DFT results

compound; space group; method; volume [Å³/atom]
AgHg2GaS4; No. 121; PET-OMat-S (machine-learned potential); 24